With r2SCAN shifted to the HSE06 gap, we obtain for Rb3Hg2F7 [I4/mmm] a direct-transition absorption onset at α = 1 × 10⁴ cm⁻¹ of 4.82 eV, a calculated blueshift of the absorption onset from the bandgap of 1.80 eV, a direct-transition absorption onset at α = 10 × 10⁴ cm⁻¹ of 5.14 eV, an α at 589 nm (direct transitions only) of 0.00 per μm and an ideal PCE at 0.5 μm absorber thickness (direct transitions only) of 0.0 %.